Computed values

PtNi6AgAl8 (Cmmm, orthorhombic) | optB88-vdW | electronic density of states near the Fermi level (within about 0.4 eV): 0.369 states/eV per atom
VNbO4 (P2_1/m, monoclinic), shear strain of +6.75% between the [001] and [100] directions | DFT (PBEsol) | electronic density of states near the Fermi level (within about 0.4 eV): 0.338 states/eV per atom | spin polarization around the Fermi energy: 68.07 % | maximum local spin moment: 1.530 μB | E_strain: 5.220 meV atom⁻¹ | stress in shear: 1.456 GPa
InSb (Cmcm, orthorhombic) | MS-PBEl | electronic density of states near the Fermi level (within about 0.4 eV): 0.397 states/eV per atom
ZnSbAs (P2_13, cubic), under 1 GPa | HSE06 hybrid DFT | electronic density of states near the Fermi level (within about 0.4 eV): 0.454 states/eV per atom